DFT results

PBEsol run on HfZr2Ti3H6 (Pm) (remark: doubtful: it includes the strain energy of another functional's geometry) finished: energy of mixing ΔE_mix (reference states: ZrTiH2 and HfTiH2, both in space group Pm) = 1.335 meV/atom